First-principles data

| formula | space group | case | theory | remark | E_bind (> 0 attractive, < 0 repulsive) [eV] |
|---|---|---|---|---|---|
| hexagonal Ru | P63/mmc, #194 | Al-Ti complex formed by replacing two Ru atoms with one Al and one Ti, 96-site supercell, 4.23 Å apart, on lattice sites 4.27 Å apart, sharing 3 host neighbours | r²SCAN | this method missed its lab check on indium's pairs in Cu and Ag | -0.336 |
| cubic Cu | Fm-3m, #225 | pair of W atoms, each substituting for Cu,, 108-site supercell, 2.48 Å apart, on lattice sites 2.53 Å apart, sharing 4 host neighbours | PBEsol on rescaled r2SCAN geometries | the same calculation in r2SCAN missed its lab check on indium's pairs in Cu and Ag; the interaction reaches far, so further shells and periodic images may matter | 0.994 |